Compound	System	Functional	Remark	Binding energy E<sub>b</sub> of the hafnium 4f7/2 level with respect to the vacuum level of the surface without adsorbates (calibrated to one measured line) [eV]
hydroxylated monoclinic HfO2(-111), with 2.3 terminal OH and 2.3 bridging OH per nm²	surface Hf atom (bonded to 6 O, and to Cl of the adsorbate; 1.6 Å below the adsorbate-free surface's top heavy atom; one of 3 alike) beside reacted Si2Cl6 (split into Cl5Si2 (on Hf and O) and Cl (on Hf)), coverage 0.76 per nm²	HSE06 ΔSCF on r2SCAN+rVV10 geometries	its lab check passed, but had no case like this; its calibration, in a metal, may not carry over; other products may be lower; less sure for a transition metal in a compound	21.54